Calculated properties

1. CrTi2V3(PO4)6 in P1, no. 1: r2SCAN+U per-atom electron population of the occupied Cr(3d) states 4.0, centre of gravity of the occupied Cr 3d states with respect to the top of the valence band -3.28 eV, per-atom electron population of the occupied Ti(3d) states 2.0, centre of gravity of the occupied Ti 3d states with respect to the top of the valence band -3.24 eV, per-atom electron population of the occupied V(3d) states 3.1, centre of gravity of the occupied V 3d states with respect to the top of the valence band -2.42 eV